First-principles data

amorphous InGaZnO4 of low density (5.24 g/cm³), O atom (bonded to 1 Ga and 3 Zn; 3.03 Å from the defect) at an O vacancy (charge 0; the missing O was bonded to 1 In, 1 Ga and 1 Zn; nearest metals Ga at 1.5 Å, Zn at 1.7 Å, In at 2.3 Å, Zn at 3.0 Å and Zn at 3.2 Å)
functional: DFT-r2SCAN
remark: not checked against measurements; a learned potential made the glass; the structure isn't a minimum in HSE06; with the core hole its sign may differ
initial-state oxygen 1s core-electron binding energy minus its mean value in the film without defects: 0.26 eV
initial-state oxygen 1s core-electron binding energy minus that of the same atom without the defect: -0.14 eV